First-principles data

According to PBEsol ΔSCF on r²SCAN+rVV10 geometries, an O atom (in C6H14O3V; bonded to V) of the adsorbed product of the step N-H* + VO(OiPr)3 → N-VO(OiPr)2* + iPrOH on β-Si$_{3}$N$_{4}$(0001) slab terminated by 6.0 NH$_{2}$ and 6.0 NH per square nanometer of surface (surface concentration Γ = 0.67 nm⁻²) (remark: not checked against measurements; the product may have lower forms; less sure, as electrons probably drifted into a level that the hole pulls down) has a core-level O 1s binding-energy shift (relative to O bonded to V in gaseous VO(OiPr)3) of -1.68 eV.
At the HSE06 on r²SCAN geometries level, an O atom (bonded to 3 In and 1 Zn; 3.45 Å from the defect) at an O vacancy holding one H (charge +1; as H on metal; the missing O was bonded to 1 In, 1 Ga and 1 Zn; nearest metals Zn at 1.8 Å, In at 2.0 Å, Ga at 2.5 Å, Ga at 3.3 Å and In at 3.7 Å) in non-crystalline InGaZnO$_{4}$ formed by cooling at 3 kelvin per picosecond (remark: such values missed their lab check; a learned potential made the glass) shows a ¹⁷O C_Q of 2.29 MHz.
At the binary-encounter-Bethe (BEB) theory on G0W0 levels//ωB97X-D3(BJ) level, gaseous GeMe3(NHtBu) (name: (tert-butylamino)trimethylgermane) (remark: this method missed its lab check) shows a maximum of the total ionization cross section σ$_{ion}$(E) for electron collisions of 28.0 Å².
At the HSE06 hybrid DFT level, V_As defect in the interface region of Al$_{2}$O$_{3}$ on In$_{0.5}$Ga$_{0.5}$As(110) (depth 3.1 Å into In$_{0.5}$Ga$_{0.5}$As from interface 1 (top In$_{0.5}$Ga$_{0.5}$As(110)/Al$_{2}$O$_{3}$ interface), bonded to 2 Ga and 2 In) (remark: one site in one model) shows a net spin moment, q = +3 of 0.00 μ_B and a shortest interatomic distance across the vacant site, Ga-In, for charge state q = +3 of 2.92 Å.